Calculated properties

formula & symmetry & case & functional & remark & result \\
\hline
Zr$_{2}$CdN & Cmcm & - & HSE06 & - & calculated bandgap energy 0.0 eV \\
Rb2CN2 & C2/m & - & PET-MAD-S 1.6 (machine-learned potential) & without LO-TO splitting & highest-frequency Γ mode without LO–TO splitting 1955 cm⁻¹ \\
LaZnPN & R3m & - & PBEsol & - & lowest zone-center optical phonon frequency (negative if imaginary) 89.18 cm⁻¹; basal-plane resistivity due to electron-phonon scattering at 300 K 64.71 μΩ·cm; e-ph resistivity at 300 K (I ∥ c) 87.78 μΩ·cm; λ 0.692; electronic MFP λ$_{e}$ (T = 300 K) 2.469 nm \\
Fe$_{2}$Sb$_{2}$O$_{7}$ & C2/m & - & PBEsol & not the ground state & lowest zone-center optical phonon frequency (negative if imaginary) -64.43 cm⁻¹ \\
GaAlN2 & R3m & at 4 GPa & r2SCAN & - & cell volume per atom 11 Å3/atom \\
Sr$_{2}$Si$_{2}$As$_{3}$P & C2 & - & r2SCAN & - & calculated bandgap energy 1.3 eV \\
SrPdZnGa & R3m & - & PET-OMat-S (machine-learned potential) & - & VRH shear modulus G 17.31 GPa; isotropic Young's modulus in the Voigt–Reuss–Hill (VRH) scheme 46.38 GPa; elastic constant C$_{11}$ 96.65 GPa; elastic constant C$_{12}$ 58.52 GPa; elastic constant C$_{13}$ 21.04 GPa; elastic constant C$_{33}$ 63.70 GPa \\
SrLaPSe & R3m & under biaxial strain of -0.8% in the (0001) plane & r2SCAN & - & cell volume per atom 29 Å3/atom \\
La$_{7}$GaO$_{12}$ & P1 & - & PBEsol & - & electron effective mass 0.60 m0 \\
LaPtGe$_{3}$ & I4mm & - & HSE12s & - & calculated bandgap energy 0.0 eV \\
TiZrInGa & P4mm & - & SevenNet-l3i5 (machine-learned potential) & doubtful: it relaxed to a cell whose proportions differ from the given one's by over 8% & elastic constant C$_{44}$ 30.46 GPa; Voigt-Reuss-Hill Poisson ratio ν$_{VRH}$ 0.409; polycrystalline longitudinal sound velocity 4.151 km/s; aggregate shear-wave velocity V$_{S}$ 1.631 km/s; Debye temperature from elastic constants 205.9 K \\
Rb2CrF4 & I4/mmm & - & HSE06 & - & magnetic moment 0.6 μB per atom \\
Lu$_{2}$PbCl$_{2}$ & R-3m & - & r2SCAN+D3(BJ) & - & cell volume per atom 27 Å3/atom \\
MgS2 & Pa-3 & +1% biaxial strain in the (001) plane & r2SCAN & - & energy difference ΔE with respect to the unstrained lattice 1.525 meV atom⁻¹; mean in-plane stress (negative in compression) 1.345 GPa \\
GeSnS3Se & Pm & - & HSE06+D3(BJ) & - & calculated smallest direct gap 1.291 eV; directionally averaged hole effective mass (harmonic mean) 0.508 m0 \\
ZrTiS4 & P2/m & - & LDA & - & cell volume per atom 19 Å3/atom \\